DFT results

r2SCAN molecular dynamics run on gallium phosphide (space group F-43m), recoiling P atom, bonded to 4 Ga, 144-atom cell at 0 K, kicked along [-0.2 -1 -0.57], 29° from pointing at a bonded neighbour, on a line that passes 1.1 Å from the Ga atom 2.1 Å ahead, one trajectory after a recoil of 20.6 eV finished: number of vacant Ga sites left = 0.00, number of vacant P sites left = 0.00, number of atoms left out of place (interstitial, shifted or on another element's site) = 2, number of atoms that took a like atom's site = 0.00, final distance of the struck atom from its site = 2.2 Å